PBEsol ΔSCF on r2SCAN+rVV10 geometries predicts that a C atom (bonded to H, 2 C and La; one of 15 alike) of gaseous tris(cyclopentadienyl)lanthanum (LaCp3) (isolated gas-phase molecule) (remark: its lab check passed, but lacked some of these elements) has a C 1s ionization potential (IP, relative to vacuum, aligned to one experimental line) of 289.72 eV and a shift in C 1s core ionisation energy relative to carbon attached to 4 H in CH4 gas of -1.12 eV.

r2SCAN with HSE06 band edges gives a Cl-for-N substitution in wurtzite gallium nitride (μi = μi(pure element) for every species) (remark: not converged with the cell's size; not checked against measurements) a ΔHf (EF = E_VBM + Eg/2) of 1.36 eV and an equilibrium charge state for a mid-gap Fermi level of 2 e.

r2SCAN + Landauer transport gives Mn substituting for Ni at the Σ3 (112)[1-10] symmetric tilt grain boundary in CsCl-type NiAl (2.49 solute atoms per nm²) (remark: this method missed its lab check on pure metals' clean boundaries; what a magnetic solute adds depends strongly on the functional; may not be converged) a solute-induced increase in specific grain boundary resistance of 0.176 fΩ m², a specific resistance (resistance × area) of 0.467 fΩ m², a mean electron reflection probability of 32.9 % and an area-normalized Landauer conductance of 0.7034 ×10¹⁵ S/m².

DFT (r2SCAN) predicts that a vacant N site neighboring a C-for-N substitution in zincblende boron nitride (charge 0, atom: B with 1 C at 1.51 Å and 2 N at 1.52 Å, 1.5 Å from the defect) has a net Bader charge on B in the ground state of 1.93 e and a shift in the QTAIM atomic charge of B from its value in the defect-free crystal of -0.26 e.

HSE06 on r2SCAN geometries (VASP) predicts that thallium on a gallium site at an antiphase domain boundary lying on (110) in cubic gallium antimonide (GaSb) (F-43m, No. 216) (defect charge 0, its bulk site taken as zero) (remark: not checked against measurements) has a relative energy of the site adjacent to 1 Ga and 3 Sb atoms at a distance of 1.0 Å from the middle of the fault of -0.067 eV and a site energy at 3.3 Å from the fault center with 4 Sb neighbors of -0.011 eV.

r2SCAN+rVV10 gives the etch step (*CH2)(*O)2SiF + HF(g) + H2O(g) → (*CH2)(*O)SiF2 + *OH + H2O(g) (HF breaking the Si-O back bond, with H2O as the proton's relay; CH2 in place of one of the site's O neighbours) on α-cristobalite SiO2 cut along the (101) plane and hydroxylated to 4.9 Q³ Si–OH groups per nm² (simulation box with 1.63 nm² in-plane area) (remark: charges from the smooth valence density) an AIM atomic charge of the reacting Si at the TS geometry of 3.16 e and an AIM atomic charge of the reacting F at the TS geometry of -0.85 e.

r2SCAN+rVV10 gives a surface Al atom (bonded to 11 Al, and to Mo of the adsorbate; 2.3 Å below the adsorbate-free surface's top heavy atom; one of 2 alike) beside the adsorbed product of the step MoO2Cl* → MoO2* + Cl* (earlier: MoO2Cl2 dissociates at its bond to Cl) on bare Al(111) slab (areal coverage of 0.91 per square nanometer) (remark: the product may have lower forms) a d_min(Al–Al) of 2.76 Å, a max. Al-Al bond distance of 2.86 Å and an aluminum–molybdenum bond distance to the adsorbate of 2.66 Å.

B3LYP-D4/C-PCM predicts that the third intermediate in the aqueous oxidation of the Ge-Sn bond of GeF3-SnH3 (a cluster model of GeSn) by peracetic acid (3 further explicit waters, etchant at 1 mol/L, multistep oxidation; at this point: with the bond broken and nothing in its place) has a Ge–Sn distance to the leaving group of 4.612 Å.

DFT (PBEsol) gives tetragonal (P42/nmc) ZrO2 doped with Si on 6.25% of the cation sites, plus uncompensated vacancies on 3.12% of the O sites (unstressed, disorder represented by a single Zr30Si2O62 quasirandom cell) (remark: not checked against measurements) a shortest axis of the pseudocubic unit cell of 5.049 Å, a bpc (apc ≤ bpc ≤ cpc) of 5.062 Å and a longest pseudocubic lattice parameter of 5.136 Å.

DFT (PBEsol) gives a H-for-O substitution in sapphire (alumina) (-1 charge state, H relaxes to an interstitial-like position next to the vacated site) a minimum principal value of the onsite force-constant tensor Φii of the hydrogen atom of 3.9 eV/Å², a H self-force constant in the principal direction of intermediate stiffness of 5.7 eV/Å² and a maximum principal value of the onsite force-constant tensor Φii of the hydrogen atom of 14.9 eV/Å².

ωB97M-V//ωB97X-D3(BJ) predicts that the gas-phase dissociation RhF6⁺ (in loosely held pieces) → RhF5 + F⁺ (remark: not checked against measurements; far from the other functionals) has an energy of dissociation at 0 K of 5.67 eV.

PBE0-D3(BJ)//ωB97X-D3(BJ) gives the gas-phase dissociative electron attachment e⁻ + Mo(NtBu) → Mo + NtBu⁻ (remark: not checked against measurements; a ground state's spin is unsure) a thermochemical reaction threshold ΔE(0 K) of 2.77 eV.

HSE06 ΔSCF predicts that a Si atom (bonded to 4 O at 1.57 to 1.74 Å; 2.3 Å from the defect's centre; 2.3 Å into the amorphous SiO2 from the interface) at interstitial H (charge +1; 1.2 Å into the amorphous SiO2 from the interface) in a stack of SiO2 on Si(110) (remark: atoms' shifts narrowly missed their lab check; one small model of the interface; the frozen core made Si's shifts 12% too large in test molecules; includes this model's interface dipole) has a Si 2p CLS vs. the average BE inside defect-free Si of 4.85 eV.

ωB97M-V//ωB97X-D3(BJ) gives gaseous WH2Cl4 (name: tetrachlorodihydridotungsten) (remark: not checked against measurements) a vertical IE of 10.37 eV, an adiabatic IP (cation undergoes rearrangement) of 7.59 eV, an E(neutral) − E(anion) with both at the neutral equilibrium geometry of 3.15 eV, an EA_adiab of 3.55 eV and a vertical detachment energy of the anion of 3.84 eV.

ωB97M-V//ωB97X-D3(BJ) gives the product complex of the gas-phase reaction HfCp2Cl2 + Si(NH2)3 → HfCp2Cl + SiCl(NH2)3 (doublet; second reactant: a molecular model of a K centre, which is a threefold Si with an unpaired electron; surface modeled: silicon nitride) (remark: not checked against measurements; strong spin-orbit coupling is left out) a relative enthalpy ΔH at 298 K (isolated reactants taken as zero) of -112.5 kJ/mol.

transition-state theory on optB88-vdW//r2SCAN+rVV10 (no better than guessing on published processes) predicts that the initial uptake of bis(ethylcyclopentadienyl)ruthenium with no inhibitor on bare WC(0001), ending in W versus methylated amorphous SiO2 (a model of SiOCH), with 2.8 Si-CH3 and 1.4 OH per nm² (precursor pressure at the surface 10 Pa) (remark: r2SCAN+rVV10 missed its lab check on sticking probabilities; first steps on ideal surfaces, not a film's selectivity; one patch of a glass that a learned potential made; the limits are for a further step that takes 1 s or no time; the slab may have a lower form; this approach missed its lab check on selectivity; uptake on SiOCH may be too high; uptake on WC(0001) may be too high) has a lower bound on log10 of the WC(0001):SiOCH uptake-rate ratio at 150 °C of 14.4 and an upper limit of log10 of the uptake rate on WC(0001) over that on SiOCH at 150 °C of 18.1.

one-shot HSE06 on r2SCAN+rVV10 orbitals and geometries gives an unsupported (010) nanosheet comprising 6 cationic layers of antipolar Pbca-ZrO2 (indexed with a = 10.1 Å, b = 5.3 Å, c = 5.1 Å, clean slab biaxially strained by -1.5%) (remark: not checked against measurements; the k-mesh can miss a band edge) an electron affinity (EA) based on the bulk conduction band edge, averaged over the top and bottom surfaces of 3.35 eV.

harmonic transition-state theory on optB88-vdW//rev-vdW-DF2 predicts that cyclo[C(C(C)(CH2))CHCHC(CH2)CHCH]* + O* → cyclo[C(C(C)(CH))CHCHC(CH2)CHCH]* + OH* on Ru(0001) (remark: the same calculation in rev-vdW-DF2 missed its lab check on barriers) has a log10 k_fwd (s⁻¹ per site, unit coverages) at 200 °C of -4.5, a log10 k_fwd (s⁻¹ per site, unit coverages) at 300 °C of -1.4, a log10 k_fwd (s⁻¹ per site, unit coverages) at 400 °C of 0.8 and a log10 kb (s⁻¹ per site, unit coverages) at 300 °C of 6.3.

ωB97M-V/C-PCM//B3LYP-D4 with no outer waters gives [Al(H2O)6]³⁺(aq) + F⁻(aq) ⇌ [AlF(H2O)5]²⁺(aq) + H2O (remark: the same calculation in ωB97M-V/SMD missed its lab check) a log stability constant (log₁₀ K) at 25 °C of 30.5.

rev-vdW-DF2 predicts that the band of the Ga-O stretch of OH bonded to Ga (mixed with the antisymmetric Ga-O stretch of OH bonded to two Ga; the 2nd highest in wavenumber of 3 such; 2 modes per cell) on hydroxylated β-Ga2O3(010), with 5.8 terminal OH and 5.8 bridging OH per nm² (1.4 nm² cell) (remark: not checked against measurements; less sure, as it couples to atoms that were held) has an integrated IR absorption intensity per cell, polarised along the surface normal of 40 km/mol.

DFT (r2SCAN) predicts that an O atom (bonded to 2 In and 1 Ga at 1.83 to 2.11 Å) in a-InGaZnO4 at a low density of 5.24 g/cm³ (pristine, quenched model 8) (remark: such values missed their lab check; a learned potential made the glass) has an electric quadrupole coupling constant C_Q of the O-17 nucleus of 4.80 MHz and a quadrupolar asymmetry of 0.16.

HISS predicts that interstitial O near the interface of amorphous Al2O3 on amorphous InGa3Zn2O8 (2.9 Å into the amorphous Al2O3 from interface 2, bonded to 4 Al at charge +2, bonded to 3 Al at charge -2) (remark: one site in one model; the defect moves or rebonds away from this site; the same calculation in HSE06 missed its lab check) has an effective U for charge state +1 of -0.69 eV.

rev-vdW-DF2 predicts that CHCHCHCHCH adsorbed on Ni/Si-terminated NiSi(010) (axes b < a < c) (remark: the surface itself rearranges) has an adsorbate net charge from Bader charge analysis of -2.16 e, a ΔΦ_ads at an area of 1.16 nm² per adsorbate of -0.59 eV and a highest harmonic vibrational frequency of the adsorbate of 3059 1/cm.

r2SCAN+rVV10//rev-vdW-DF2 gives ring-C6 adsorbed on Si-terminated tetragonal WSi2(112) (ring-C6: a ring of bare carbon atoms) (remark: the same calculation in rev-vdW-DF2 missed its lab check; the surface itself rearranges; a pose that displaces a surface atom is lower) a formation energy (reference species: CH4(g), H2(g)) of 12.98 eV.